First-principles data

- Hf2TaC3 (P-3m1, no. 164): PBEsol mean atomic volume 12 Å³/atom
- NbSi2C3 (P3m1, no. 156), neutral C-on-Si antisite (site 1 of 2), 24-site supercell, all Δμ = 0 relative to the elemental phases: PBE (remark: doubtful: it includes the strain energy of another functional's geometry) ΔEf 3.5 eV